Calculated properties

At the GGA-PBE level, the (110) surface of ZnO (F-43m) (4.9 Å film) shows a calculated minimum direct band gap of 1.514 eV. Measurements on bulk ZnO (zinc blende, F-43m) find a band gap of 3.27 eV.